r²SCAN run on CaNi2Al3 (Cmcm, orthorhombic) finished: NN Ni–Al separation = 2.38 Å, NN Ca–Al separation = 3.12 Å
r²SCAN run on TaPt5Zn4 (P4/mmm) finished: computed band gap including spin-orbit coupling = 0.00 eV
r²SCAN run on Ba4Ir3O10 (P21/c, monoclinic) finished: compression modulus = 111 GPa
r2SCAN+rVV10 run on Fr2Ag2ZrSe4 (C222, orthorhombic) finished: E_hull = 0.0 meV per atom, volumetric mass density = 6.16 g/cm³, formation energy with SOC = -1.138 eV per atom
r²SCAN run on Sr2La14Cu5Zn3O32 (Pm, monoclinic) finished: average volume per atom = 14 Å3/atom
r²SCAN run on La5Pt4AuAl15 (I4mm, tetragonal) finished: width of the photon-energy range with hyperbolic dispersion = 0.00 eV, average interband contribution to Im(ε) in the 800–2500 nm range = 36
r2SCAN+U+rVV10 run on Fr2NiCl4 (I4/mmm) finished: maximum sphere-projected spin moment = 1.67 Bohr magnetons
r²SCAN run on K3Y2HfS6 (C2/m, monoclinic) finished: ε1 at 633 nm = 4.2, imaginary part of the dielectric function at 633 nm = 0.29
r2SCAN+rVV10 run on Na3ScSb2Se6 (C2/m, monoclinic) finished: me* along a = 0.34 m₀, conduction-band effective mass along b = 0.35 m₀, effective electron mass along c* = 10 m₀
r2SCAN+rVV10 run on CeBr3F (Pmma, orthorhombic) finished: formation enthalpy = -2.3 eV per atom
r²SCAN run on Ce2ThPu3P6 (C2/m, monoclinic) finished: average volume per atom = 25 Å3/atom
r²SCAN run on Rb5AuO (C2/c, monoclinic) finished: density of states at the Fermi level with spin-orbit coupling = 0.39 per eV per atom